Computed values

Calculations on O3 adsorbed on Ru(0001) precovered with 1.9 acac per nm² (1.59 nm² cell, acac: acetylacetonate) with rev-vdW-DF2 (remark: includes a transfer of charge that depends on the cell, and is probably overstated; an adsorbed state may be short-lived; only a state on top of the layer, and a chemisorbed one may have been missed; it may split as it lands) yield an O–O bond distance in the adsorbate of 1.31 Å.